We ran DFT (LDA) on ordered Cs0.5Rb0.5Cl in P4/mmm, no. 123 (remark: doubtful: it includes the strain energy of another functional's geometry) and found that its energy of mixing from CsCl and RbCl in the Fm-3m structure is 14.20 meV/atom.